Task: estimate the DFT-r2SCAN result for the (101) surface of Mg2Pd2Ga [Immm].
Answer: specific surface energy 1.15 J m-2